At the r²SCAN level, Ga on Y's site in rhombohedral YOF in R-3m (remark: this charge state isn't settled) shows a Bader charge of the Ga atom (defect charge +3) of 2.04 e and a Bader charge of the Ga atom (defect charge +2) of 2.04 e.